DFT results

We ran SCAN on As3Li4PZn4 (space group P-43m) and found that its ΔH_mix relative to LiZnP (F-43m) and LiZnAs (F-43m) is 3.475 meV per atom.